Simulation summary

ordered Sn0.5Si0.125Ge0.375 (Pmm2, #25) by DFT (r2SCAN) → maximum first-shell bond length around tin 2.778 Å
Ge6 Pb1 Si1 (I-4, #82), under biaxial strain of +3% in the (001) plane by DFT (r2SCAN) → volume per atom 25.2 A^3/atom
Pb5Se4Te (R-3m), at 6 GPa by DFT (r2SCAN) → lowest optical-branch frequency at the BZ center (negative for an imaginary mode) 38.63 cm⁻¹
Al1 In3 N2 P2 (Amm2, #38) by HISS → theoretical energy gap 0.37 eV